Zr3PtAl3 [Cmcm, no. 63]; r2SCAN; Zr-4d N(EF) per eV per Zr atom 0.88; Pt-5d N(EF) per eV per Pt atom 0.26; Al-3p N(EF) per eV per Al atom 0.19
MnCrWO6 [P-1]; r2SCAN+U; largest magnetic moment from the spin density integrated over an atomic sphere 3.50 μB; energy change from the most favourable altermagnetic order to the most favourable competing order -73 meV per magnetic atom